Simulation summary

Formula; System; Theory; Remark; Solution energy (taking up rutile TiO2 and giving off monoclinic HfO2) [eV per Ti]
unsupported (111) nanosheet comprising 6 cationic layers of orthorhombic Pca21-HfO2; polar axis c, with 1 × (OH⁻ added on the positive face and H⁺ added on the negative face), doped with 1 Ti for Hf per 45 Å² cell, dopants in the middle layers; PBEsol on r2SCAN+rVV10 geometries; not checked against measurements; 0.348